Computed values

Crystal; System; Functional; Remark; VIE [eV]; AIE [eV]
gaseous TiMe3; name: trimethyltitanium; CCSD(T)//ωB97X-D3(BJ); not checked against measurements; 7.36; 6.91